Simulation summary

Crystal, Symmetry, Method, Energy of formation [eV/atom]
Au3TlTiS4, P-43m, vdW-DF-cx, -0.43
double antiperovskite Li6OSI2, -, SCAN+rVV10, -1.66